## Si(100)-(2×1), with one Br on each dimer atom, one impact of a neutral 25 eV Kr atom, incident along the normal, on a line that passes 0.93 Å from Br 2.1 Å above the top and 0.70 Å from Si at the top, slab at 0 K, at the moment of the greatest force on the projectile
r2SCAN molecular dynamics results
remark: one trajectory, not a mean
force on the bombarding species: 28.4 eV/Å
projectile–nearest Br distance: 1.87 Å
signed depth of the projectile from the uppermost host atom (positive downward): -3.44 Å
kinetic energy of the projectile: 10.42 eV

## rearranged form of bare β-Si3N4(0001), one impact of a neutral 15 eV Ar atom, incident along the normal, aimed at a point 0.1 Å from the highest atom, which is N, on a line that passes 0.10 Å from N at the top and 1.47 Å from Si 0.6 Å below the top, slab at 0 K, at the moment of the greatest force on the projectile
r2SCAN molecular dynamics results
remark: one trajectory, not a mean
force on the bombarding species: 15.3 eV/Å
projectile–nearest N distance: 1.82 Å
signed depth of the projectile from the uppermost host atom (positive downward): -1.46 Å
kinetic energy of the projectile: 6.12 eV

## initially bare monoclinic HfO2(-111), after adding 10.7 HF per nm², one impact of a neutral 50 eV Ar atom, incident along the normal, on a line that passes 1.26 Å from H 0.3 Å below the top and 1.79 Å from F 0.2 Å below the top, slab at 0 K, at the moment of the greatest force on the projectile
r2SCAN molecular dynamics results
remark: one trajectory, not a mean
force on the bombarding species: 27.9 eV/Å
projectile–nearest F distance: 1.55 Å
signed depth of the projectile from the uppermost host atom (positive downward): 1.20 Å

## bare W(100), one impact of a neutral 25 eV He atom, incident along the normal, on a line that passes 1.18 Å from W at the top and 1.79 Å from W at the top, slab at 0 K, at the moment of the greatest force on the projectile
r2SCAN molecular dynamics results
remark: one trajectory, not a mean
force on the bombarding species: 68.1 eV/Å
projectile–nearest W distance: 1.07 Å
signed depth of the projectile from the uppermost host atom (positive downward): 2.43 Å
kinetic energy of the projectile: 3.37 eV